Computed values

r2SCAN+rVV10 run on AgNi2AsO6 in R3, #146, substitutional Zn impurity at the Ag site, 1 in 4 finished: net spin moment of the cell = 9 μB, largest spin moment on one atom = 1.595 μB